According to r²SCAN, Ta8B11 (Imm2) has a single-crystal elastic constant C44 of 214 GPa, a single-crystal elastic constant C55 of 268 GPa and a single-crystal elastic constant C66 of 270 GPa.

According to r²SCAN, monoclinic Sc2ZrSe4 (#12) has a single-crystal elastic constant C11 of 153 GPa, a single-crystal elastic constant C12 of 48.7 GPa, a single-crystal elastic constant C13 of 28.8 GPa, a single-crystal elastic constant C22 of 118 GPa, a single-crystal elastic constant C23 of 35.9 GPa and a single-crystal elastic constant C33 of 116 GPa.

At the r²SCAN level, tetragonal Hf5Sb9 (#85) shows a single-crystal elastic constant C11 of 167 GPa, a single-crystal elastic constant C12 of 39.4 GPa, a single-crystal elastic constant C13 of 57.4 GPa, a single-crystal elastic constant C33 of 195 GPa, a single-crystal elastic constant C44 of 41.9 GPa and a single-crystal elastic constant C66 of 51.1 GPa.

According to r²SCAN+U, AgCoAsO4 (I-4) has a single-crystal elastic constant C16 of 1.2 GPa.

At the r²SCAN level, tetragonal La2IrPd3Al4 (#115) shows a single-crystal elastic constant C11 of 147 GPa, a single-crystal elastic constant C12 of 82.9 GPa, a single-crystal elastic constant C13 of 96.3 GPa, a single-crystal elastic constant C33 of 141 GPa, a single-crystal elastic constant C44 of 39.8 GPa and a single-crystal elastic constant C66 of 10.8 GPa.

At the r²SCAN level, monoclinic ordered Sr0.25Ca0.75HfO3 (#6) shows a single-crystal elastic constant C11 of 282 GPa, a single-crystal elastic constant C12 of 91.9 GPa, a single-crystal elastic constant C13 of 122 GPa, a single-crystal elastic constant C22 of 312 GPa, a single-crystal elastic constant C23 of 93.7 GPa and a single-crystal elastic constant C33 of 309 GPa.

At the r²SCAN level, orthorhombic Y2GaAs (#63) shows a single-crystal elastic constant C44 of 41.0 GPa, a single-crystal elastic constant C55 of 78.2 GPa and a single-crystal elastic constant C66 of 41.1 GPa.

According to r²SCAN+U, monoclinic NaVO(AsO4) (#14) has a single-crystal elastic constant C44 of 40.5 GPa, a single-crystal elastic constant C55 of 59.2 GPa, a single-crystal elastic constant C66 of 50.4 GPa, a single-crystal elastic constant C15 of 22.9 GPa, a single-crystal elastic constant C25 of 8.0 GPa and a single-crystal elastic constant C35 of 12.7 GPa.

At the r²SCAN+U level, triclinic Cu2V6O15 (#2) shows a single-crystal elastic constant C24 of 22.7 GPa, a single-crystal elastic constant C25 of -0.6 GPa, a single-crystal elastic constant C26 of -2.1 GPa, a single-crystal elastic constant C34 of 16.8 GPa, a single-crystal elastic constant C35 of 4.5 GPa and a single-crystal elastic constant C36 of -5.4 GPa.

According to r²SCAN, hexagonal CaRh6Ge3Si (#187) has a single-crystal elastic constant C11 of 296 GPa, a single-crystal elastic constant C12 of 128 GPa, a single-crystal elastic constant C13 of 149 GPa, a single-crystal elastic constant C33 of 268 GPa and a single-crystal elastic constant C44 of 102 GPa.

According to r²SCAN, trigonal ordered Ge0.125Si0.875O2 (#152) has a single-crystal elastic constant C11 of 81.7 GPa, a single-crystal elastic constant C12 of 14.5 GPa, a single-crystal elastic constant C13 of 16.4 GPa, a single-crystal elastic constant C33 of 109 GPa, a single-crystal elastic constant C44 of 56.3 GPa and a single-crystal elastic constant C14 of 15.1 GPa.

According to r²SCAN, orthorhombic Y3As2Se (#71) has a single-crystal elastic constant C11 of 154 GPa, a single-crystal elastic constant C12 of 25.3 GPa, a single-crystal elastic constant C13 of 67.9 GPa, a single-crystal elastic constant C22 of 202 GPa, a single-crystal elastic constant C23 of 25.3 GPa and a single-crystal elastic constant C33 of 151 GPa.

At the r²SCAN+rVV10 level, monoclinic AuTe2F (#8) shows a single-crystal elastic constant C11 of 42.2 GPa, a single-crystal elastic constant C12 of 25.1 GPa, a single-crystal elastic constant C13 of 26.0 GPa, a single-crystal elastic constant C22 of 117 GPa, a single-crystal elastic constant C23 of 27.5 GPa and a single-crystal elastic constant C33 of 48.6 GPa.

According to r²SCAN, Ti2VS4 (C2/m) has a single-crystal elastic constant C44 of 72.3 GPa, a single-crystal elastic constant C55 of 64.7 GPa, a single-crystal elastic constant C66 of 62.0 GPa, a single-crystal elastic constant C15 of -12.5 GPa, a single-crystal elastic constant C25 of 5.1 GPa and a single-crystal elastic constant C35 of 15.6 GPa.

According to r²SCAN, monoclinic Li4Ca2MgSi2N6 (#12) has a single-crystal elastic constant C44 of 104 GPa, a single-crystal elastic constant C55 of 112 GPa, a single-crystal elastic constant C66 of 88.3 GPa, a single-crystal elastic constant C15 of 51.4 GPa, a single-crystal elastic constant C25 of -16.0 GPa and a single-crystal elastic constant C35 of 38.3 GPa.

According to r²SCAN, monoclinic Mg2Rh4Ga3 (#12) has a single-crystal elastic constant C11 of 241 GPa, a single-crystal elastic constant C12 of 98.0 GPa, a single-crystal elastic constant C13 of 86.8 GPa, a single-crystal elastic constant C22 of 259 GPa, a single-crystal elastic constant C23 of 99.7 GPa and a single-crystal elastic constant C33 of 235 GPa.

At the r²SCAN level, monoclinic La2Rh2Al3 (#12) shows a single-crystal elastic constant C46 of -1.3 GPa.

At the r²SCAN level, tetragonal FeCo4 (#139) shows a single-crystal elastic constant C11 of 281 GPa, a single-crystal elastic constant C12 of 160 GPa, a single-crystal elastic constant C13 of 159 GPa, a single-crystal elastic constant C33 of 289 GPa, a single-crystal elastic constant C44 of 151 GPa and a single-crystal elastic constant C66 of 154 GPa.

At the r²SCAN+rVV10 level, orthorhombic Sr6IrPt (#38) shows a single-crystal elastic constant C11 of 41.1 GPa, a single-crystal elastic constant C12 of 19.3 GPa, a single-crystal elastic constant C13 of 11.4 GPa, a single-crystal elastic constant C22 of 55.2 GPa, a single-crystal elastic constant C23 of 16.8 GPa and a single-crystal elastic constant C33 of 29.4 GPa.

According to r²SCAN, orthorhombic V2PdN (#59) has a single-crystal elastic constant C44 of 94.0 GPa, a single-crystal elastic constant C55 of 53.4 GPa and a single-crystal elastic constant C66 of 113 GPa.

According to r²SCAN, hexagonal Ti4ZnAlN2 (#187) has a single-crystal elastic constant C11 of 327 GPa, a single-crystal elastic constant C12 of 73.9 GPa, a single-crystal elastic constant C13 of 92.4 GPa, a single-crystal elastic constant C33 of 283 GPa and a single-crystal elastic constant C44 of 118 GPa.

At the r²SCAN+rVV10 level, monoclinic CeBr2Cl6 (#15) shows a single-crystal elastic constant C44 of 2.2 GPa, a single-crystal elastic constant C55 of 1.4 GPa, a single-crystal elastic constant C66 of 0.1 GPa, a single-crystal elastic constant C15 of 2.0 GPa, a single-crystal elastic constant C25 of 0.0 GPa and a single-crystal elastic constant C35 of -1.9 GPa.

At the r²SCAN+rVV10 level, monoclinic C4H16In2N2S7Sb2 (#15) shows a single-crystal elastic constant C46 of -1.9 GPa.

According to r²SCAN, cubic Nb4Co2C (#227) has a single-crystal elastic constant C11 of 353 GPa, a single-crystal elastic constant C12 of 148 GPa and a single-crystal elastic constant C44 of 99.1 GPa.